Simulation summary

formula & symmetry & method & remark & net moment [μB per atom] \\
\hline
Cu1 Mg2 Si1 & P63/mmc & optB88-vdW & - & 0.00 \\
Rb3 Se3 Te1 V1 & Pnma & r²SCAN+rVV10 & - & 0.00 \\
EuZn7Ni8(CN)32 & P-42m & r²SCAN & the magnetic order is undecided & 0.09 \\
ScHf2PtGeSi & Cmcm & r²SCAN & - & 0.00 \\
As1 Cu1 Te1 & P-3m1 & r²SCAN & - & 0.00 \\
Ba1 Cs3 O4 P1 Te1 & Pmc21 & HSE & - & 0.00 \\
B1 Ru2 & P-3m1 & r²SCAN & - & 0.00 \\
B2 Mg1 O4 & P21 & r²SCAN & - & 0.00 \\
C6 In1 Mg1 Nb12 Si4 & P-6 & r²SCAN & - & 0.00 \\
Ge1 Si6 & C2 & HSEsol & - & 0.00 \\
B4 Ga1 Mo2 Ta2 & Immm & r²SCAN & - & 0.00 \\
Mg12O11 & P4/mmm & r²SCAN & - & 0.00 \\
H2 Mg1 O4 Pt1 & P21/c & r²SCAN & - & 0.00 \\
NH4Mo3S6·NH3 & Pm & r²SCAN+rVV10 & the magnetic order is undecided & 0.00 \\
EuY7Si7O24(PO4) & P1 & r²SCAN & the magnetic order is undecided & 0.16 \\
Zn4Ga6O12S & I-43m & r²SCAN & - & 0.00 \\
MgGe2SeCl4 & P3m1 & r²SCAN & - & 0.00 \\
Cr2 Ge3 O12 & I-4 & r²SCAN+rVV10 & - & 0.00 \\
3R-MoSeS & R3m & r²SCAN+rVV10 & - & 0.00 \\
As5 Ge7 K1 Ni8 Sr5 Zn4 & P4mm & r²SCAN & - & 0.00 \\
Bi1 Li4 O6 Tl1 & C2 & r²SCAN & - & 0.00 \\
Ge1 Hf3 N2 & P63/mmc & r²SCAN & - & 0.00 \\
Li1 O8 P2 Sb1 & C2/m & r²SCAN & - & 0.00 \\
Ba3 Si4 & Cmcm & r²SCAN & - & 0.00 \\
Nb20 O53 W1 & P4/m & r²SCAN & - & 0.00 \\
Ca1 Li2 N6 Na2 Si2 Sr2 & Cm & HSEsol & - & 0.00 \\
KNaBaCu4O8 & Amm2 & r²SCAN+U & - & 0.00 \\
Au1 Cs1 O2 & Cmcm & r²SCAN & - & 0.00 \\
CaNiSi & P4/nmm & r²SCAN & - & 0.00 \\
As1 Mo3 O16 Rb8 & P-1 & r²SCAN+U & the magnetic order is undecided & 0.04 \\
RbBa16V7I48 & P-1 & r²SCAN+U+rVV10 & the magnetic order is undecided & 0.28 \\
Al32 Se1 Sn15 Te16 & P-4 & HSEsol & - & 0.00 \\